crystal  space group  method  remark  result
TcAuAl2(111) surface  P4/mmm  RPBE  on (111), nearest to Al and Tc  ΔE‡(N2* dissociation, RPBE) 2.66 eV; RPBE energy barrier for dissociative chemisorption of N2(g) 1.95 eV; DFT-RPBE transition state energy for dissociative chemisorption of N2 1.95 eV
La2PdAu(001) surface  Pmma  RPBE  -  ΔE‡(N2* dissociation, RPBE) 0.85 eV; RPBE energy barrier for dissociative chemisorption of N2(g) 0.60 eV; RPBE energy of N2 fragments coadsorbed on neighboring sites -0.85 eV; DFT-RPBE transition state energy for dissociative chemisorption of N2 0.60 eV; RPBE molecular adsorption energy of N2 -0.24 eV